Simulation summary

La3Mg3HfTaO12 (P1) | hybrid DFT (HSE06) | computed minimum direct energy gap: 5.77 eV
YNi3P3(107) (I4/mmm, No. 139), no spin | DFT (r2SCAN) | surface energy: 1.00 J m-2
ZnBe2S3(110) (Cmc2_1, No. 36) | DFT (r2SCAN) | surface energy: 0.58 J m-2
Laves phase Mg2Cu3Si | DFT (r2SCAN) | bulk modulus K: 110 GPa
Pd3PtB2 (Pm, No. 6) | DFT (r2SCAN) | V/N: 12.8 A^3/atom
Li2GeSe3 (Cmc2_1, No. 36), element: Se | r2SCAN, with a core hole | average Se 3d5/2 binding energy (core-hole method): 53.23 eV | range of Se 3d5/2 core-level binding energies across sites: 0.91 eV
K2CN2 (C2/m) | hybrid DFT (HSE06) | computed electronic band gap: 4.74 eV
Ni3GaSb (Pnma, No. 62) | hybrid DFT (HSE06) | net magnetization: 0.19 μB per atom
Ba2BiCuO6 (Fm-3m, No. 225) | r2SCAN+U | net magnetization: 0.00 μB per atom
K6Ta4O13 (P4/mmm, No. 123) | hybrid DFT (HSE06) | formation energy from the elements: -2.51 eV per atom
HfTe2 (P-3c1) | r2SCAN+D4 | V/N: 33.3 A^3/atom
HgPt4Te3 (Pm, No. 6) | DFT (r2SCAN) | mass per unit volume: 12.15 g/cc | E_coh: 3.99 eV per atom | electronic density of states at the Fermi level N(E_F): 0.44 per eV per atom
Cr3Se5 (P2/m) | DFT (r2SCAN) | mass per unit volume: 5.54 g/cc | E_hull (compound itself excluded from the hull): 108 meV per atom | E_coh: 3.56 eV per atom | electronic density of states at the Fermi level N(E_F): 0.20 per eV per atom
Eu2Pd3Ag14(01-11) (R-3m, No. 166) | DFT (r2SCAN) | surface energy: 0.99 J m-2
MgAg7BeIn23As16Se16 (P1, No. 1) | DFT (r2SCAN) | mass per unit volume: 5.49 g/cc | E_hull (compound itself excluded from the hull): 22 meV per atom | E_coh: 3.09 eV per atom
K2Hf4Zr2C3O6 (C2/m, No. 12), compare: mixture | DFT (PBEsol) | PBEsol equilibrium volume: 14.19 A^3/atom | PBEsol formation energy: -2.203 eV per atom
YAg8Al4(100) (I4/mmm, No. 139) | DFT (r2SCAN) | surface energy: 1.15 J m-2
Ti9Pb2C6 (P-31m) | DFT (r2SCAN) | V/N: 14.1 A^3/atom
Rh2InAl(102) (P4/mmm, No. 123) | r2SCAN+rVV10 | surface energy: 1.86 J m-2
NiAuGa (P4mm, No. 99) | r2SCAN+rVV10 | V/N: 13.8 A^3/atom
La2NS (Fd-3m) | DFT (r2SCAN) | shear modulus of elasticity: 53 GPa | modulus of elasticity in tension: 136 GPa
Hf6Pd16Al7(111) (Fm-3m, No. 225) | DFT (r2SCAN) | surface energy: 1.80 J m-2
Tl2GeO3 (P-1) | hybrid DFT (HSE06) | net magnetization: 0.00 μB per atom
YPb2Sn (Cmcm) | DFT (r2SCAN) | net magnetization: 0.00 μB per atom
Li2Ba2CdTe2SeF2 (Imm2, No. 44) | DFT (r2SCAN) | net magnetization: 0.00 μB per atom
Yb6Ni16Si7 (Fm-3m), interstitial H | DFT (r2SCAN) | E_bind (single H interstitial): 1.38 eV | change in cell volume induced by one extra hydrogen atom: -2.0 Å³ | ΔM_tot of the cell on adding one H atom: 0.69 μ_B
CsPt2In3 (P4/nmm, No. 129) | r2SCAN+rVV10 | V/N: 25.9 A^3/atom
Pb15Zr16O45(TeO3) (P1), (110) surface | DFT (r2SCAN) | surface energy: 0.83 J m-2
BiCu2SbS4 (Pm, No. 6) | hybrid DFT (HSE06) | computed electronic band gap: 0.95 eV
CsPt2Cd3 (P6/mmm, No. 191) | DFT (r2SCAN) | shear modulus of elasticity: 19 GPa | modulus of elasticity in tension: 51 GPa
Ca15Sc(AsO3)(SeO3)15(100) (P1, No. 1) | DFT (r2SCAN) | surface energy: 0.24 J m-2
Zn3TeSe2 (P3m1) | hybrid DFT (HSE06) | computed electronic band gap: 1.38 eV